{"compound": "Mg5Se2Te3", "space_group": "R3m", "method": "DFT-PBE", "hole mass (harmonic mean over directions) [m_e]": 0.505}
{"compound": "Ni2RuMo3Si3", "space_group": "P3m1", "method": "DFT-PBE", "volume [Å³ per atom]": 15.2}